Within SevenNet-0 (machine-learned potential), the hafnium phosphide Hf<sub>2</sub>P (P-62m, hexagonal) is found to have a Hill-averaged shear modulus G<sub>H</sub> of 52.41 GPa, a polycrystalline Young's modulus (Hill) of 140.3 GPa, a single-crystal elastic constant C11 of 202.8 GPa, a single-crystal elastic constant C12 of 116.6 GPa, a single-crystal elastic constant C13 of 114.4 GPa and a single-crystal elastic constant C33 of 210.6 GPa.
Within DFT (PBE), rock-salt cadmium sulfide is found to have a computed direct gap E<sub>g</sub>,dir of 1.625 eV. Experimentally, CdS (greenockite, P63mc) has a band gap of 2.4 eV.
the strontium manganese bismuth oxide SrMn<sub>2</sub>BiO<sub>6</sub> (I4mm, tetragonal) (ferromagnetic) was studied in DFT-LDA, where its density of states within about 0.2 eV of the Fermi energy equals 0.221 states/eV per atom, its spin polarization near E<sub>F</sub> equals 16.93 % and its maximum atom-resolved spin moment equals 2.617 μB.
Within DFT-LDA, a sheet of PtSSe is found to have an E<sub>vac</sub> − E<sub>CBM</sub> of 4.7 eV.